DFT results

GaCl (space group C2/m, No. 12), [100]–[010] shear strain: +3.6% by MACE-MPA-0+D3(BJ) (machine-learned potential) (remark: doubtful: it relaxed to a cell whose proportions differ from the given one's by over 8%) => lowest q = 0 optical phonon frequency ν_opt (minus sign if imaginary) 74.68 cm⁻¹
FeN4 (space group P-1), -3% biaxial strain in the (001) plane, other dimensions held by GGA-PBEsol => lowest q = 0 optical phonon frequency ν_opt (minus sign if imaginary) 382.8 cm⁻¹
In4N3As (space group P3m1) by r²SCAN => lowest q = 0 optical phonon frequency ν_opt (minus sign if imaginary) 36.56 cm⁻¹
Cu₃AuZn₄ (space group P4/mmm, No. 123) by PET-MAD-S 1.6 (machine-learned potential) => lowest q = 0 optical phonon frequency ν_opt (minus sign if imaginary) 63.42 cm⁻¹
CaSbAsO₆ (space group P312, No. 149) by GGA-PBEsol => lowest q = 0 optical phonon frequency ν_opt (minus sign if imaginary) 153.7 cm⁻¹, orientationally averaged electronic relative permittivity εr,∞ 3.672, direction-averaged lattice contribution to the thermal conductivity at 300 K 10.13 W m-1 K-1, in-plane (⊥ c) lattice thermal conductivity at 300 K 12.65 W m-1 K-1, c-axis phonon thermal conductivity κph at T = 300 K 5.085 W m-1 K-1, direction-averaged lattice contribution to the thermal conductivity at 300 K with every element isotopically pure 10.21 W m-1 K-1
ZrTi₂Te₆ (space group P3̄1m, No. 162) by r2SCAN+rVV10 => lowest q = 0 optical phonon frequency ν_opt (minus sign if imaginary) 73.60 cm⁻¹
InAlPAs (space group R3m), +1% biaxial strain in the (0001) plane by r²SCAN => lowest q = 0 optical phonon frequency ν_opt (minus sign if imaginary) 66.12 cm⁻¹, direction-averaged lattice contribution to the thermal conductivity at 300 K 35.25 W m-1 K-1, in-plane (⊥ c) lattice thermal conductivity at 300 K 37.76 W m-1 K-1, c-axis phonon thermal conductivity κph at T = 300 K 30.24 W m-1 K-1, direction-averaged lattice contribution to the thermal conductivity at 300 K with every element isotopically pure 35.34 W m-1 K-1
BaPdAgGa (space group R3m, No. 160) by HSE => lowest q = 0 optical phonon frequency ν_opt (minus sign if imaginary) 51.99 cm⁻¹